When Sr₂Cu₂GaGe₃ (space group #38) is calculated with PET-OMAD-S (machine-learned potential), the formation energy is -0.44 eV/atom.
We ran r2SCAN on InPbBi (space group Pnma) (remark: doubtful) and found that its density of states within about 0.4 eV of the Fermi level is 0.462 states/eV per atom.
When Sc3Ni (space group Cmcm) is calculated with AM05 (remark: doubtful: it includes the strain energy of another functional's geometry), the formation energy is -0.21 eV/atom.
We ran PET-OMat-S (machine-learned potential) on WV₃C₂N₂ (space group #187) and found that its volume is 9.4 Å³/atom.
When Sc₂CF₂ (space group #166) (+0.75% shear deformation between [112̄0] and [0001]) is calculated with r²SCAN+D3(BJ) (remark: doubtful: the result may have an error that comes from the set-up or the analysis), the mean electron effective mass is 0.68 m_e.
We ran r2SCAN on V₃WC₄ (space group #123) (remark: doubtful) and found that its shear modulus (Hill average) is 227.2 GPa, its Young's modulus (Hill average) is 555.6 GPa, its elastic constant C33 is 728.7 GPa, its Poisson's ratio (Hill average) is 0.223, its longitudinal speed of sound in a polycrystal is 8.635 km/s and its transverse speed of sound in a polycrystal is 5.157 km/s.
We ran LDA on Hf₂ZrN₂ (space group #160) (at 2.5 GPa) and found that its density of states within about 0.2 eV of the Fermi level is 0.454 states/eV per atom.
We ran r²SCAN+D3(BJ)-ATM on YCu2Sn2 (space group P4/nmm) (+2% biaxial strain in the (001) plane) and found that its mean in-plane stress, positive in tension is 2.430 GPa.
When ZrRuCoAl (space group #216) is calculated with LDA, the density of states within about 0.2 eV of the Fermi level is 0.165 states/eV per atom and the mean Fermi velocity is 3.593 10⁵ m/s.
When Mg₂Pb₂SnSe₅ (space group #139) (at 4 GPa) is calculated with HLE17, the calculated smallest direct gap is 0.740 eV.
When Au5In2Sn2 (space group P-3m1) (at 2 GPa) is calculated with PBEsol (remark: doubtful), the lattice constant c is 11.61 Å and the longest distance from Au to its first shell of neighbours is 2.859 Å.
When SiGe4 (space group R-3m) is calculated with r2SCAN, the mean electron effective mass is 0.05 m_e.
When MoAu₂ (space group #63) is calculated with EAM (force field), the lowest optical phonon at the zone centre (negative if imaginary) is 48.74 cm⁻¹.
When Zr₂GeAsTe₂ (space group #115) is calculated with r²SCAN+D3(BJ), the density of states within about 0.2 eV of the Fermi level is 0.303 states/eV per atom.
When TiSiC₂ (space group #186) (+3.6% shear deformation between [0001] and [112̄0]) is calculated with HSE06, the calculated smallest direct gap is 1.884 eV.
We ran revTPSS on Ba₂YbTaO₆ (space group #225) (remark: 4f levels left out) and found that its calculated smallest direct gap is 3.543 eV.
We ran PBEsol on Ag₂ZnSiSe₂Te₂ (space group #5) and found that its volume is 26.1 Å³/atom.
We ran PBEsol+SOC on Nd3FeSn (space group Pm-3m) (on the lattice of Sc3FeSn) and found that its net magnetic moment is 1.89 μB/atom.
When TiNi₂Si₃ (space group #139) is calculated with PBEsol, the calculated band gap is 0.00 eV.
We ran PBEsol on Li₅MnPt₆ (space group #71) (constrained to the Mg₅MnPt₆ lattice) and found that its density of states within about 0.4 eV of the Fermi level is 0.558 states/eV per atom, its spin polarisation near the Fermi level is 23.57 % and its largest spin moment on one atom is 3.516 μB.
We ran HLE17 on hexagonal cesium trichlorovanadate(II) (space group #194) and found that its net magnetic moment is 0.60 μB/atom.
We ran rVV10 on lead disulfide (PbS₂) (space group #14) (remark: without LO-TO splitting) and found that its highest zone-center phonon frequency is 452 cm-1.
We ran r²SCAN-L on Y₃Rh₂NiIn₃ (space group #189) (remark: doubtful) and found that its density of states within about 0.2 eV of the Fermi level is 0.578 states/eV per atom.
When AuPbSeF (space group #129) is calculated with vdW-DF3-opt1, the lowest optical phonon at the zone centre (negative if imaginary) is -72.15 cm⁻¹.
We ran HSE06+D3 on antimony(III) sulfide (Sb₂S₃) (space group #11) and found that its onset of strong absorption (10 per μm) is 2.070 eV, its reflectance at 589 nm is 41.37 %, its refractive index at 589 nm is 4.542, its extinction coefficient at 589 nm is 0.523, its refractive index at 193 nm is 1.540 and its extinction coefficient at 193 nm is 2.004. As measured, Sb2S3 (Pnma) has a refractive index of 3.308 (at 1550 nm, crystalline state, ellipsometry).
We ran rev-vdW-DF2 on CuAl₂Se₄ (space group #166) (remark: doubtful) and found that its density of states within about 0.2 eV of the Fermi level is 0.329 states/eV per atom.
When Pt₂RhCo₄Ni (space group #123) is calculated with rVV10, the calculated band gap is 0.00 eV.
When zircon-type ScVO4 (space group I41/amd) is calculated with vdW-DF-C09 (remark: doubtful: it includes the strain energy of another functional's geometry), the formation energy is -3.27 eV/atom.
We ran PBEsol on Cd₃BeS₂Te₂ (space group #6) ((001) biaxial strain, ε = +0.75%) and found that its calculated smallest direct gap is 0.384 eV.
When Zn₂HgN₆F₆ (space group #12) is calculated with DD-RSH-CAM, the calculated band gap is 9.32 eV.
We ran WC on Sc2TiO (space group P63/mmc) (on the lattice of Sc2ZrO) and found that its density of states within about 0.2 eV of the Fermi level is 1.042 states/eV per atom.
We ran r2SCAN on Lu₄ZrAg₅ (space group #123) and found that its elastic constant C33 is 111.6 GPa, its elastic constant C44 is 39.11 GPa, its Poisson's ratio (Hill average) is 0.348, its longitudinal speed of sound in a polycrystal is 3.508 km/s, its transverse speed of sound in a polycrystal is 1.694 km/s and its elastic Debye temperature is 203.2 K.